Calculated properties

At the optB88-vdW level, the Br_Se defect (site 2 of 4) in ordered In0.5Ga0.5Se (space group P-6m2) (1 in 24) (remark: doubtful: it includes the strain energy of another functional's geometry) shows an energy of substitution of 0.4 eV.
At the DFT-r2SCAN level, a neutral Zr vacancy (site 3 of 3) in Zr3S4Te2 (space group P3m1) (36-atom cell, from the pure elements) (remark: doubtful: it includes the strain energy of another functional's geometry) shows a formation energy of 5.1 eV.